At the SG4 level, the (110) surface of V3Cr in P4/mmm (4.1 Å film) shows a calculated band gap of 0.00 eV.
At the r2SCAN meta-GGA level, Pd on the Ru site (Pd(Ru)) in RuTlF₆ in R3̄ (1 in 4) shows a lattice constant a of 5.445 Å, a lattice constant c of 15.32 Å, a mean distance from the doped site to its 6 nearest neighbours of 1.906 Å and a change in volume per atom of -3.796 %.
According to DFT (PBEsol), a (110)-oriented film of TiCoNiCu (about 8 Å thick) has a lattice constant a of 4.199 Å, a lattice constant b of 5.301 Å, a mean distance to the nearest neighbour of 2.381 Å and a height between the outermost atoms of 6.703 Å.
At the DFT (PBEsol) level, Y₇Pd₂Se₂ in Imm2 shows a density of states within about 0.4 eV of the Fermi level of 0.924 states/eV per atom.
According to TM, W on the Ru site (W(Ru)) in B2 RuAl in Pm3̄m (1 in 32) has a density of states within about 0.4 eV of the Fermi level of 0.719 states/eV per atom.
At the r2SCAN meta-GGA level, a neutral Si vacancy defect (Vac(Si)) in YbNi₂Si₂ in I4/mmm (25-atom cell, from the pure elements) shows a formation energy of 2.91 eV.
At the optB88-vdW level, Ir₂Co₅ in R3̄m shows a density of states within about 0.2 eV of the Fermi level of 1.370 states/eV per atom, a spin polarisation near the Fermi level of -22.08 % and a largest spin moment on one atom of 1.641 μB.
According to HSE06 hybrid DFT, As on the N site (As(N)) in δ′-NbN (1 in 18) has a density of states within about 0.4 eV of the Fermi level of 0.171 states/eV per atom.
At the r2SCAN+D3(BJ) level, ScBi₂SbSe₆ in Cm shows a formation energy of -0.77 eV per atom.
At the DFT-LDA level, Nb on the Ta site (Nb(Ta)) (site 1 of 2) in HfTa₃C₄ in I4/mmm (1 in 12) (remark: doubtful: it includes the strain energy of another functional's geometry) shows a substitution energy of 0.08 eV.
According to HSE06 hybrid DFT, Mg₅AgSn₄ in P4/mmm (remark: doubtful: it includes the strain energy of another functional's geometry) has a formation energy of -0.10 eV per atom.
According to BEEF-vdW, the AgCuSn(100) surface in I4/mmm (8.2 Å film) (remark: doubtful: the cells may differ in a second way, such as a distortion that only some of them made, so their differences needn't come from the stated change) has a density of states within about 0.2 eV of the Fermi level of 0.381 states/eV per atom.
According to r2SCAN meta-GGA, LaYSn₂ in Pm has a density of 6.435 g/cm³, a mean distance to the nearest neighbour of 3.128 Å, a mean distance from La to its 7 nearest neighbours of 3.328 Å and a mean distance from Y to its 7 nearest neighbours of 3.317 Å.
At the DFT-LDA level, Y on the La site (Y(La)) (next to 3 S and 3 Se) in La₈AsSe₄S₃ in R3̄m (1 in 16) (remark: doubtful: it includes the strain energy of another functional's geometry) shows a substitution energy of 0.36 eV.
According to r2SCAN meta-GGA, Hf7ZrSi2C4 in Cm has a formation energy of -0.92 eV per atom.
According to DFT (PBEsol), Sr₂CuGa in R3m has a lowest optical phonon at the zone centre (negative if imaginary) of 72.88 cm⁻¹.
According to r2SCAN meta-GGA, the TiTaNb(100) surface in I4mm (4.9 Å film) has a mean distance to the nearest neighbour of 2.719 Å, a distance between the film's outermost nuclei of 3.034 Å and a shortest distance between two atoms of 2.701 Å.
According to PET-OMAD-S (machine-learned potential), In3Bi3S8 in R-3m (remark: doubtful: it relaxed to a cell whose proportions differ from the given one's by over 8%) has a shear modulus (Hill average) of 16.16 GPa, a Young's modulus (Hill average) of 42.90 GPa, an elastic constant C11 of 86.70 GPa, an elastic constant C12 of 55.57 GPa, an elastic constant C13 of 30.19 GPa and an elastic constant C33 of 34.44 GPa.
At the rVV10 level, a freestanding sheet of Nb₂WMo₂S₁₀ in Cm (1 layer) shows a formation energy of -0.94 eV per atom.
At the r2SCAN meta-GGA level, P substituting for S in UOS in P4/nmm (1 in 8) shows a net spin moment of the cell of 15 μB and a largest spin moment on one atom of 1.967 μB.
According to HISS, a neutral Si vacancy defect (Vac(Si)) in TiIrSi in Pnma (24-atom cell) (remark: doubtful: the average over energy may be far from the value at the Fermi level itself, and can even change the other way) has a density of states within about 0.4 eV of the Fermi level of 0.332 states/eV per atom.
According to r2SCAN meta-GGA, the (100) surface of TiPt5 in Cmmm (5.8 Å film) has a work function of 5.13 eV.
According to PET-MAD-S 1.6+D3(BJ) (machine-learned potential), Zn substituting for Ga (next to 4 P) in In5Ga2P5As2 in Cm (1 in 6) has a substitution energy of 0.51 eV.
At the GAM level, a neutral Zn vacancy defect (Vac(Zn)) in TiNiZnIn in F4̄3m (32-atom cell, from the pure elements) (remark: doubtful: it includes the strain energy of another functional's geometry) shows a formation energy of 0.55 eV.